Computed values

a-SiO₂ with a surface OH coverage of 4.1 per nm², MoO2Cl2 adsorbed on a full inhibitor layer of pinacolborane (bound by HBpin + H* → BC6H12O2* + H2; 2.8 per nm²), simulation cell cross-section 1.45 nm² / ωB97M-V//r2SCAN+rVV10 (remark: not checked against measurements; one patch of a glass that a learned potential made; the reference layer relaxed to a lower form; the slab has a lower form) / molecular adsorption energy, E(surface + molecule) − E(surface) − E(molecule): -0.51 eV